Calculated properties

Q: What does SCAN give for InGaPSb (space group No. 17) (remark: doubtful: it includes the strain energy of another functional's geometry)?
A: The E_form is -0.2 eV per atom.

Q: What does PBEsol give for NiPd₃O₄ (space group No. 69) (remark: doubtful: two programs disagree under PBEsol)?
A: The E_form is -0.6 eV per atom.

Q: What does HSE06 give for CsRb₂SbF₆ (space group No. 146)?
A: The E_form is -2.7 eV per atom.

Q: What does r2SCAN give for GaAl₄Sb₅ (space group No. 8)?
A: The E_form is -0.3 eV per atom.

Task: estimate the MACE-MPA-0 (machine-learned potential) result for FeCd3Se4 (space group P-42m).
Answer: E_form -0.4 eV per atom

Q: What does r2SCAN give for Rb₂AgF₃ (space group No. 71)?
A: The E_form is -2.3 eV per atom.

Q: What does HSE06 give for Tl₂SBr₅Cl (space group No. 107)?
A: The E_form is -0.4 eV per atom.

Task: estimate the r2SCAN result for NiCu₃In₂ (space group No. 164).
Answer: E_form 0.0 eV per atom

Task: estimate the PBEsol result for Li₂CaO₂ (space group No. 164).
Answer: E_form -2.3 eV per atom

Q: What does LDA give for Sc2TiInO (space group P4/mmm) (remark: doubtful: it includes the strain energy of another functional's geometry)?
A: The E_form is -1.6 eV per atom.

Task: estimate the MACE-MPA-0 (machine-learned potential) result for Pt₁₀PbGe (space group No. 2).
Answer: E_form -0.1 eV per atom

Task: estimate the r²SCAN+SOC result for MgSc₂Ta (space group No. 65) (remark: doubtful: it includes the strain energy of another functional's geometry).
Answer: E_form 0.0 eV per atom

Q: What does HSE06 give for BaSe₂Te (space group No. 9) (remark: doubtful: it relaxed to a cell whose proportions differ from the given one's by over 8%)?
A: The E_form is -1.1 eV per atom.

Q: What does r²SCAN+SOC give for Fr₄BiAsSb₄ (space group No. 42) (remark: doubtful: it includes the strain energy of another functional's geometry)?
A: The E_form is -0.5 eV per atom.

Task: estimate the PBEsol result for CaAl₂Sb₂ (space group No. 166).
Answer: E_form -0.4 eV per atom

Task: estimate the vdW-DF2 result for TaMoSe₃Te (space group No. 156).
Answer: E_form -0.5 eV per atom

Task: estimate the LDA result for CdSnGeZnO₄ (space group No. 6).
Answer: E_form -1.3 eV per atom

Q: What does LDA give for MgCd₂HgSSe₃ (space group No. 6)?
A: The E_form is -0.7 eV per atom.

Task: estimate the r2SCAN result for VRuPtAu (space group Pmmm) (remark: doubtful).
Answer: E_form -0.2 eV per atom

Q: What does MACE-MPA-0 (machine-learned potential) give for Sr₂NiAl₂Ga (space group No. 187)?
A: The E_form is -0.3 eV per atom.

Task: estimate the rVV10 result for Zr₂VSe₃Te₃ (space group No. 156).
Answer: E_form -0.9 eV per atom

Q: What does HSE06 give for ZrAl₂Si₂ (space group No. 164) (remark: doubtful: it includes the strain energy of another functional's geometry)?
A: The E_form is -0.3 eV per atom.

Task: estimate the LDA result for HfTiCN (space group No. 31) (remark: doubtful: it includes the strain energy of another functional's geometry).
Answer: E_form -1.1 eV per atom

Q: What does MACE-MPA-0 (machine-learned potential) give for RuCd₂ (space group No. 123)?
A: The E_form is 0.3 eV per atom.

Q: What does PBEsol give for Y₂BiTe (space group No. 166)?
A: The E_form is -1.2 eV per atom.

Task: estimate the SevenNet-l3i5 (machine-learned potential) result for Sr₂ThLi₂Se₅ (space group No. 12).
Answer: E_form -1.7 eV per atom

Q: What does r2SCAN give for YCu₅Sb (space group No. 123) (remark: doubtful: it relaxed to a cell whose proportions differ from the given one's by over 8%)?
A: The E_form is 0.2 eV per atom.

Q: What does rev-vdW-DF2 give for TiPd₂Zn (space group No. 139) (remark: doubtful: it includes the strain energy of another functional's geometry)?
A: The E_form is -0.6 eV per atom.

Task: estimate the vdW-DF-cx result for BaCaZnMg (space group F-43m).
Answer: E_form -0.1 eV per atom

Task: estimate the SG4 result for Au3GaSb2 (space group I4/mmm).
Answer: E_form 0.0 eV per atom

Task: estimate the AM05 result for SrAl₂S₄ (space group No. 97) (remark: doubtful: it includes the strain energy of another functional's geometry).
Answer: E_form -1.4 eV per atom

Task: estimate the LDA result for LiCdP (space group No. 166).
Answer: E_form -0.4 eV per atom